crystal & system & method & remark & ⁶⁹Ga Fermi-contact hyperfine constant [MHz] & ⁶⁹Ga principal hyperfine coupling (smallest in magnitude) [MHz] & gallium-69 principal hyperfine parameter A of intermediate magnitude [MHz] & ⁶⁹Ga hyperfine coupling A_zz (largest-magnitude principal value) [MHz] \\
\hline
amorphous Ga-Zn oxide (Ga:Zn = 5:1) & Ga atom (neighbours O at 1.80, 1.83 and 1.84 Å; nearest metal Ga at 2.59 Å; 1.89 Å from the defect) at an O vacancy holding one H (charge 0; as H on metal; the missing O was bonded to 3 Ga; nearest metals Ga at 1.9 Å, Ga at 1.9 Å, Ga at 2.0 Å, Ga at 3.6 Å and Zn at 3.7 Å) & r²SCAN & not checked against measurements; a learned potential made the glass; this method's Ga and In couplings were 30 to 70% too small in two measured radicals; the isotropic part lacks core polarization; this form is never the stable one in HSE06 & 1194 & 1139 & 1142 & 1302 \\
amorphous oxide of Ga and Zn in the atomic ratio 1:1 & Ga atom (neighbours O at 1.83, 1.85 and 1.87 Å; nearest metal Zn at 2.88 Å; 1.8 Å from the defect) with the most spin in its sphere at an O vacancy (charge +1; the missing O was bonded to 1 Ga and 2 Zn; nearest metals Ga at 1.8 Å, Zn at 2.1 Å, Zn at 2.2 Å, Ga at 2.9 Å and Ga at 3.3 Å) & LAK on r2SCAN geometries & not checked against measurements; a learned potential made the glass; the isotropic part lacks core polarization; this form is never the stable one in HSE06 & 1090 & 1044 & 1050 & 1175 \\
amorphous Ga2O3 & Ga atom (neighbours O at 1.78, 1.79 and 1.94 Å; nearest metal Ga at 2.70 Å; 1.83 Å from the defect) with the most spin in its sphere at an O vacancy holding one H (charge 0; as H on metal; the missing O was bonded to 3 Ga; nearest metals Ga at 1.1 Å, Ga at 1.8 Å, Ga at 3.0 Å, Ga at 3.5 Å and Ga at 3.7 Å) & r²SCAN & not checked against measurements; a learned potential made the glass; this method's Ga and In couplings were 30 to 70% too small in two measured radicals; the isotropic part lacks core polarization; this form is never the stable one in HSE06 & 980 & 917 & 927 & 1097 \\
amorphous InGaZnO4 & Ga atom (neighbours O at 1.83, 1.86, 1.87 and 2.16 Å; nearest metal Zn at 2.70 Å; 1.83 Å from the defect) at an O vacancy (charge +1; the missing O was bonded to 1 Ga and 2 Zn; nearest metals Zn at 1.8 Å, Ga at 1.8 Å, Zn at 2.3 Å, Zn at 2.6 Å and Zn at 3.2 Å) & r²SCAN & not checked against measurements; a learned potential made the glass; it may ionize in a larger cell; this method's Ga and In couplings were 30 to 70% too small in two measured radicals; the isotropic part lacks core polarization; this form is never the stable one in HSE06 & 742 & 708 & 709 & 810 \\
amorphous Ga-Zn oxide (Ga:Zn = 2:1) & Ga atom (neighbours O at 1.79, 1.83, 1.84 and 1.91 Å; nearest metal Ga at 2.68 Å; 4.39 Å from the defect) at an O vacancy (charge +1; the missing O was bonded to 3 Ga; nearest metals Ga at 1.7 Å, Ga at 2.4 Å, Zn at 3.3 Å, Zn at 3.4 Å and Ga at 3.5 Å) & LAK on r2SCAN geometries & not checked against measurements; a learned potential made the glass; the isotropic part lacks core polarization; this form is never the stable one in HSE06 & 75.5 & 72.4 & 72.5 & 81.6 \\
amorphous oxide of In and Ga in the atomic ratio 1:5 & Ga atom (neighbours O at 1.81, 1.84, 1.85 and 1.86 Å; nearest metal Ga at 2.84 Å; 2.88 Å from the defect) at interstitial H (charge 0; as unbonded H; nearest metals Ga at 2.2 Å, Ga at 2.9 Å, Ga at 3.0 Å, Ga at 3.1 Å and Ga at 3.1 Å) & r²SCAN & a learned potential made the glass; this method's Ga and In couplings were 30 to 70% too small in two measured radicals; the isotropic part lacks core polarization; this form is never the stable one in HSE06 & -17.5 & -16.5 & -17.9 & -18.2 \\
amorphous oxide of In and Ga in the atomic ratio 1:2 & Ga atom (neighbours O at 1.81, 1.82 and 1.91 Å; nearest metal Ga at 3.18 Å; 1.68 Å from the defect) with the most spin in its sphere at an O vacancy (charge +1; the missing O was bonded to 2 In and 1 Ga; nearest metals Ga at 1.7 Å, In at 2.0 Å, In at 2.3 Å, Ga at 3.4 Å and Ga at 3.4 Å) & HSE06 on r2SCAN geometries & not checked against measurements; a learned potential made the glass; this method's Ga and In couplings were 30 to 70% too small in two measured radicals; the isotropic part lacks core polarization; this form is never the stable one in HSE06 & 1287 & 1227 & 1229 & 1404 \\
amorphous 1:1:2 indium-gallium-zinc oxide & Ga atom (neighbours O at 1.82, 1.83 and 1.84 Å; nearest metal Zn at 2.82 Å; 1.81 Å from the defect) with the most spin in its sphere at an O vacancy holding one H (charge 0; as H on metal; the missing O was bonded to 1 Ga and 3 Zn; nearest metals Zn at 1.8 Å, Ga at 1.8 Å, Zn at 2.9 Å, Zn at 3.4 Å and Zn at 3.4 Å) & LAK on r2SCAN geometries & not checked against measurements; a learned potential made the glass; the isotropic part lacks core polarization; this form is never the stable one in HSE06 & 919 & 858 & 860 & 1039 \\
amorphous 2:1:2 indium-gallium-zinc oxide & Ga atom (neighbours O at 1.91, 1.93, 2.03 and 2.04 Å; H at 1.75 Å; nearest metal In at 2.95 Å; 1.58 Å from the defect) at an O vacancy holding one H (charge 0; as H on metal; the missing O was bonded to 2 In and 1 Ga; nearest metals Ga at 1.6 Å, In at 1.8 Å, In at 3.2 Å, Ga at 3.2 Å and Zn at 3.5 Å) & HSE06 on r2SCAN geometries & not checked against measurements; a learned potential made the glass; this method's Ga and In couplings were 30 to 70% too small in two measured radicals; the isotropic part lacks core polarization; this form is never the stable one in HSE06 & -50.0 & -24.0 & -63.0 & -64.0 \\
amorphous 1:3:6 indium-gallium-zinc oxide & Ga atom (neighbours O at 1.90, 1.93, 1.97, 2.00 and 2.13 Å; H at 1.78 Å; nearest metal Ga at 2.75 Å; 1.78 Å from the defect) at interstitial H (charge 0; as H on metal; nearest metals Ga at 1.8 Å, Ga at 2.5 Å, Zn at 2.7 Å, Zn at 3.1 Å and Zn at 3.3 Å) & HSE06 on r2SCAN geometries & a learned potential made the glass; this method's Ga and In couplings were 30 to 70% too small in two measured radicals; the isotropic part lacks core polarization; this form is never the stable one in HSE06 & -300 & -259 & -318 & -322 \\
amorphous oxide of In and Ga in the atomic ratio 2:1 & Ga atom (neighbours O at 1.82, 1.84, 1.84 and 1.88 Å; nearest metal In at 3.05 Å; 4.82 Å from the defect) at an O vacancy (charge +1; the missing O was bonded to 2 In and 2 Ga; nearest metals Ga at 1.8 Å, Ga at 1.9 Å, In at 2.6 Å, In at 2.9 Å and Ga at 3.4 Å) & r²SCAN & not checked against measurements; a learned potential made the glass; this method's Ga and In couplings were 30 to 70% too small in two measured radicals; the isotropic part lacks core polarization; this form is never the stable one in HSE06 & 86.6 & 82.8 & 83.2 & 93.7 \\
amorphous 1:4:1 indium-gallium-zinc oxide & Ga atom (neighbours O at 1.78, 1.81 and 1.87 Å; nearest metal Ga at 2.90 Å; 1.55 Å from the defect) at an O vacancy (charge +1; the missing O was bonded to 1 In and 2 Ga; nearest metals Ga at 1.5 Å, Ga at 1.8 Å, In at 2.2 Å, Ga at 3.4 Å and In at 3.4 Å) & LAK on r2SCAN geometries & not checked against measurements; a learned potential made the glass; the isotropic part lacks core polarization; this form is never the stable one in HSE06 & 762 & 702 & 709 & 874 \\
amorphous 1:3:2 indium-gallium-zinc oxide & Ga atom (neighbours O at 1.80, 1.81, 1.89 and 1.89 Å; nearest metal Ga at 3.09 Å; 2.49 Å from the defect) at interstitial H (charge 0; as H on metal; nearest metals Zn at 1.9 Å, Zn at 2.5 Å, Ga at 2.5 Å, Zn at 2.7 Å and Ga at 3.0 Å) & r²SCAN & a learned potential made the glass; the structure isn't a minimum in HSE06; this method's Ga and In couplings were 30 to 70% too small in two measured radicals; the isotropic part lacks core polarization; this form is never the stable one in HSE06 & -46.0 & -45.0 & -45.9 & -47.3 \\
amorphous oxide of Ga and Zn in the atomic ratio 1:5 & Ga atom (neighbours O at 1.87, 1.95 and 1.97 Å; H at 1.77 Å; nearest metal Zn at 2.71 Å; 1.63 Å from the defect) with the most spin in its sphere at an O vacancy holding one H (charge 0; as H on metal; the missing O was bonded to 1 Ga and 3 Zn; nearest metals Ga at 1.6 Å, Zn at 2.0 Å, Zn at 2.1 Å, Zn at 2.8 Å and Ga at 3.2 Å) & HSE06 on r2SCAN geometries & not checked against measurements; a learned potential made the glass; this method's Ga and In couplings were 30 to 70% too small in two measured radicals; the isotropic part lacks core polarization; this form is never the stable one in HSE06 & 1297 & 1239 & 1245 & 1406 \\
amorphous 1:2:1 indium-gallium-zinc oxide & Ga atom (neighbours O at 1.80, 1.81 and 1.83 Å; nearest metal In at 2.79 Å; 1.89 Å from the defect) with the most spin in its sphere at an O vacancy (charge +1; the missing O was bonded to 1 In, 1 Ga and 1 Zn; nearest metals Ga at 1.9 Å, In at 2.1 Å, Zn at 2.1 Å, Zn at 3.4 Å and Ga at 3.5 Å) & r²SCAN & not checked against measurements; a learned potential made the glass; this method's Ga and In couplings were 30 to 70% too small in two measured radicals; the isotropic part lacks core polarization; this form is never the stable one in HSE06 & 855 & 806 & 808 & 951 \\
amorphous 3:1:2 indium-gallium-zinc oxide & Ga atom (neighbours O at 1.80, 1.85 and 1.87 Å; nearest metal Zn at 2.78 Å; 1.67 Å from the defect) with the most spin in its sphere at an O vacancy (charge +1; the missing O was bonded to 2 In and 1 Ga; nearest metals Ga at 1.7 Å, In at 2.2 Å, In at 2.4 Å, Ga at 3.2 Å and Zn at 3.4 Å) & r²SCAN & not checked against measurements; a learned potential made the glass; it may ionize in a larger cell; this method's Ga and In couplings were 30 to 70% too small in two measured radicals; the isotropic part lacks core polarization; this form is never the stable one in HSE06 & 1204 & 1145 & 1149 & 1317 \\
amorphous oxide of Ga and Zn in the atomic ratio 1:2 & Ga atom (neighbours O at 1.87, 1.96, 2.00 and 2.21 Å; nearest metal Zn at 2.86 Å; 1.7 Å from the defect) with the most spin in its sphere at an O vacancy (charge +1; the missing O was bonded to 1 Ga and 2 Zn; nearest metals Ga at 1.7 Å, Zn at 1.9 Å, Zn at 2.3 Å, Ga at 3.0 Å and Ga at 3.5 Å) & HSE06 on r2SCAN geometries & not checked against measurements; a learned potential made the glass; this method's Ga and In couplings were 30 to 70% too small in two measured radicals; the isotropic part lacks core polarization; this form is never the stable one in HSE06 & 2104 & 2048 & 2050 & 2213 \\
amorphous 3:2:1 indium-gallium-zinc oxide & Ga atom (neighbours O at 1.79, 1.83 and 1.87 Å; nearest metal Ga at 2.73 Å; 1.84 Å from the defect) with the most spin in its sphere at an O vacancy (charge +1; the missing O was bonded to 2 In and 2 Ga; nearest metals Ga at 1.8 Å, Ga at 1.9 Å, In at 2.2 Å, In at 2.4 Å and Ga at 3.5 Å) & r²SCAN & not checked against measurements; a learned potential made the glass; this method's Ga and In couplings were 30 to 70% too small in two measured radicals; the isotropic part lacks core polarization; this form is never the stable one in HSE06 & 743 & 683 & 692 & 854 \\
amorphous In-Ga-Zn oxide (In:Ga:Zn = 2:1:1) & Ga atom (neighbours O at 1.86 and 1.88 Å; H at 1.78 Å; nearest metal Zn at 2.97 Å; 1.78 Å from the defect) with the most spin in its sphere at an O vacancy holding one H (charge 0; as H on metal; the missing O was bonded to 1 In, 1 Ga and 1 Zn; nearest metals Zn at 2.0 Å, Ga at 2.2 Å, In at 2.2 Å, Ga at 3.0 Å and Zn at 3.5 Å) & LAK on r2SCAN geometries & not checked against measurements; a learned potential made the glass; the structure isn't a minimum in HSE06; it may ionize in a larger cell; the isotropic part lacks core polarization; this form is never the stable one in HSE06 & 2993 & 2917 & 2919 & 3143 \\